Calculated properties

rev-vdW-DF2 predicts that the reaction Al(CH3)(Cp)* → Al(Cp)* + CH3* on Al/Cu-terminated η2-CuAl(001) (axes b < c < a) has a Al-C distance in the transition state (breaking bond) of 2.58 Å, a magnitude of the transition state's imaginary frequency (rigid slab) of 61 cm-1, a net Bader charge on the adsorbate in the transition state of -0.69 e and a zero-point correction to the forward barrier of 0.03 eV.

rev-vdW-DF2 predicts that the surface step AlH(CH3)2(ads) → AlH(CH3)(ads) + CH3(ads) on Al/Ni-terminated NiAl(110) with a preadsorbed CH3 coverage of 7.5 nm⁻² (0.94 nm² cell) (remark: the barrier may be far too high, as the path may not begin at the reactant's lowest pose; counts from the reactant's rearranged layer; the top may be too high, as its layer is in a higher form than the reactant's) has a Al-C distance in the transition state (breaking bond) of 2.57 Å, a magnitude of the transition state's imaginary frequency (rigid slab) of 131 cm-1, a net Bader charge on the adsorbate in the transition state of 0.02 e and a zero-point correction to the forward barrier of -0.05 eV.